Computed values

rhombohedral BaCN2, substitutional Pb on the Ba site (Pb(Ba)), site fraction 1/12 by r²SCAN → energy of substitution 4.07 eV